Simulation summary

Formula, Symmetry, Theory, Magnetic moment [μB per atom]
HgMnSeTe, No. 156, HSE, 1.25